First-principles data

Within r2SCAN+rVV10, lanthanum diselenide (space group P2_1/c) is found to have a relative weight of four-phonon processes in the scattering of heat-conducting phonons at 300 K (r2SCAN Boltzmann transport) of 6 % and a LTC in the direction of easiest heat flow at 300 K from the phonon Boltzmann equation at the r2SCAN level of 2.71 W m⁻¹ K⁻¹.

Within a calculation of effective masses (r2SCAN on HSE06's structure, without spin-orbit coupling), BaPb2HfO6 (space group R3) is found to have an avg. m_h* of 3.48 m_e, a DOS effective mass of electrons m_de of 1.01 m_e, an effective electron mass m_n* in the direction of lowest mass of 0.47 m_e, an electron effective mass in the heaviest direction of 0.51 m_e, a splitting between the lowest and next conduction bands at the conduction band minimum of 2.12 eV and a valence-band DOS effective mass of 10.09 m_e.

Within DD-r2SCANH, NaScTi2N4 (space group R-3m) is found to have a bandgap difference (lowest direct − fundamental, DD-r2SCANH) of 0.70 eV.

Within r2SCAN, AuInS2 (space group R-3m) is found to have a volume of 23.9 Å^3/atom.

AgPbOBr (space group P4/nmm) was studied in r2SCAN, where its optical dielectric constant calculated with r2SCAN equals 5.69.

Within r2SCAN, Reuss's bound at 300 K, RbAl3P6O20 (space group C222_1) is found to have a bulk modulus in the Reuss approximation at T = 300 K from the r2SCAN meta-GGA of 60 GPa.

Within optB86b-vdW, lead dibromide (space group Pnnm) is found to have a total magnetic moment per atom of 0.00 Bohr magnetons per atom.

Within r2SCAN, Na5Ge(PO4)3 (space group R32) is found to have a formation energy from the elements of -2.33 eV atom⁻¹.

InAlTeO6 (space group P312) (temperature: 300, carriers: electrons, doping: 19) was studied in r2SCAN, where its electron mobility μ_e at 300 K along the second-highest-mobility axis (AMSET) equals 139 cm² V⁻¹ s⁻¹, its ratio of POP to total scattering rate for electrons in the pristine crystal at T = 300 K equals 96 %, its polar optical phonon scattering rate of electrons in the pure crystal at 300 K equals 40.7 per ps, its AMSET-calculated mobility at 300 K for an electron concentration of 10¹⁹ cm⁻³ equals 117 cm² V⁻¹ s⁻¹, its n-type electrical conductivity from AMSET at a carrier density of 10¹⁹ cm⁻³ and T = 300 K equals 187 S/cm and its zT_max (n-type, 300 K, assumed κ_lat) equals 0.09.

Within r2SCAN+rVV10, LiInGe2Se4 (space group C2/m) is found to have a formation energy from the elements of -0.56 eV atom⁻¹.

Within r2SCAN, Mg2Hg2In (space group I4mm) (spin-paired calculation) is found to have a ρ of 8.52 g/cm3 and a total density of states (TDOS) at E_F of 0.369 per eV per atom.

Ca3AsN (space group Pnma) was studied in r2SCAN, where its ε(0) equals 24.6.

RbBaAs (space group P6_3/mmc) was studied in r2SCAN+rVV10, where its formation energy from the elements equals -0.99 eV atom⁻¹.

Within r2SCAN, PbIn2S4 (space group Pnma) is found to have a hole effective mass in the heaviest direction of 2.45 m_e, a splitting between the top two valence bands at the VBM of 0.30 eV, a smallest splitting between the lowest and next conduction bands near the conduction band minimum of 0.00 eV, a minimum splitting between the top two valence bands near the VBM of 0.00 eV, an energy separation between the CBM and the opposite-spin conduction band edge of 0.00 eV and an absolute VBM offset between spin channels of 0.00 eV.

Within GW (G0W0 from r2SCAN), CaSnS2 (space group P4/nmm) (start: r²SCAN) is found to have a calculated band-gap energy of 0.84 eV.

LuMgNiIn4 (space group P4/mmm) was studied in phonons alone in r2SCAN, at 300 K, where its electron MFP at 300 K from r²SCAN equals 14.7 nm.

Within vdW-DF3-opt2, KF5 (space group Fmm2) is found to have a total magnetic moment per atom of 0.00 Bohr magnetons per atom.

Within r2SCAN, La3SnO (space group Pm-3m) is found to have a ρ(300 K) of 43.4 μΩ·cm.

ThU3B8 (space group P6/mmm) was studied in PBEsol, where its PBEsol orientation-averaged coefficient of linear thermal expansion α at 300 K in the full quasiharmonic approximation equals 5.7 ×10⁻⁶ K⁻¹ and its PBEsol thermal expansion mode cancellation ratio −α_neg/α_pos at 300 K equals 0.0 %.

Within PBEsol, LiCaAl (space group Pnma) is found to have a volume of 22.3 Å^3/atom.

When Bi2O3 (P21/c) is measured, the refractive index is 2.45 (at 589 nm). alpha-bismuth trioxide (space group P2_1/c) was studied in r2SCAN, of the electrons alone, at long wavelengths, where its birefringence equals 0.163 and its refractive index equals 2.470.

Within r2SCAN, Sc2ZrO5 (space group P-1) is found to have a ρ of 4.62 g/cm3, a formation energy with respect to competing phases of 35 meV per atom and a cohesive energy E_c of 7.27 eV atom⁻¹.

TlLuSi2O7 (space group C2) was studied in r2SCAN, where its calculated direct gap E_g^dir equals 2.67 eV.

Ir4CuB2 (space group C2/m) was studied in r2SCAN, where its total magnetic moment per atom equals 0.00 Bohr magnetons per atom.

ThB2C2 (space group I4/mcm) was studied in r2SCAN, where its total magnetic moment per atom equals 0.00 Bohr magnetons per atom.

Dion–Jacobson layered perovskite CsBa2Ta3O10 was studied in r2SCAN, where its clamped-ion dielectric permittivity ε(∞) equals 4.05, its frequency of the lowest-lying optical mode equals 44 1/cm and its highest zone-centre phonon wavenumber with the longitudinal-optical (LO) correction equals 949 1/cm.

Within r2SCAN, LiLa2Ru (space group Fm-3m) is found to have a total magnetic moment per atom of 0.00 Bohr magnetons per atom.

K4Li3Be3(BF4)F12 (space group R3c) was studied in PBEsol, where its volume equals 15.3 Å^3/atom.

Within HSE06, scheelite-type caesium perrhenate is found to have a calculated direct gap E_g^dir of 5.96 eV.

Sr2Pr5Pt7 (space group Cmcm) was studied in r2SCAN+rVV10, where its max. eigenvalue of the ω_p tensor equals 4.54 eV and its plasma frequency anisotropy (ω_p,max − ω_p,min) equals 2.39 eV.

Within r2SCAN, pyrite-type PtSb2 (space group Pa-3) is found to have a total magnetic moment per atom of 0.00 Bohr magnetons per atom.

Mg4ZnO5 (space group I4/mmm) was studied in HSE06, where its volume equals 9.4 Å^3/atom.